Computed values

We ran r²SCAN+rVV10 on Na6O9S2 [Fm-3m] and found that its shear modulus is 25 GPa and its Young's modulus is 64 GPa.
We ran r²SCAN+rVV10 on In3Pb3Tb2 [Pmmm] and found that its shear modulus is 21 GPa and its Young's modulus is 58 GPa.